DFT results

r2SCAN+D4 gives Lu4S5O3 (Cm) a relative permittivity εr (electronic contribution, averaged over directions) of 5.433 and a polarization-averaged long-wavelength refractive index of 2.331.
DFT (PBEsol) predicts that Zr2HfSiO8 (I-4) has a relative permittivity εr (electronic contribution, averaged over directions) of 4.926, a polarization-averaged long-wavelength refractive index of 2.219 and a double refraction (ne − no) of -0.066.
EV93 gives cesium rubidium gold phosphide (CsRbAuP) (Ama2) (remark: doubtful) a relative permittivity εr (electronic contribution, averaged over directions) of 5.963 and a polarization-averaged long-wavelength refractive index of 2.442.
DFT (PBEsol) gives Na2In2AsP (P-1) (remark: doubtful) a relative permittivity εr (electronic contribution, averaged over directions) of 11.57 and a polarization-averaged long-wavelength refractive index of 3.402.
DFT (PBEsol) gives cubic lithium sulphide a relative permittivity εr (electronic contribution, averaged over directions) of 3.965, a polarization-averaged long-wavelength refractive index of 1.991 and a double refraction (ne − no) of 0.000.
DFT (PBEsol) predicts that zinc cadmium tantalum nitride (ZnCdTaN3) (C2/m) has a relative permittivity εr (electronic contribution, averaged over directions) of 11.36 and a polarization-averaged long-wavelength refractive index of 3.371.
DFT-LDA gives Be2SnGeP4 (I-4) (remark: doubtful) a relative permittivity εr (electronic contribution, averaged over directions) of 10.89 and a polarization-averaged long-wavelength refractive index of 3.301.
DFT (PBEsol) gives Ca2NbN3 (C2/c) a relative permittivity εr (electronic contribution, averaged over directions) of 6.904 and a polarization-averaged long-wavelength refractive index of 2.627.
DFT (PBEsol) predicts that Th4PNAs2O2 (Pm) (remark: doubtful) has a relative permittivity εr (electronic contribution, averaged over directions) of 11.93 and a polarization-averaged long-wavelength refractive index of 3.454.
DFT (PBEsol) gives hafnium zirconium tin oxide (Hf2ZrSnO8) (P-42m) a relative permittivity εr (electronic contribution, averaged over directions) of 5.260, a polarization-averaged long-wavelength refractive index of 2.293 and a double refraction (ne − no) of 0.005.
DFT (PBEsol) gives CsRbPdH4 (I-4m2) a relative permittivity εr (electronic contribution, averaged over directions) of 2.925, a polarization-averaged long-wavelength refractive index of 1.710 and a double refraction (ne − no) of -0.034.
DFT (PBEsol) predicts that Ga2Al3As3Sb2 (I-4m2) (remark: doubtful) has a relative permittivity εr (electronic contribution, averaged over directions) of 13.13 and a polarization-averaged long-wavelength refractive index of 3.623.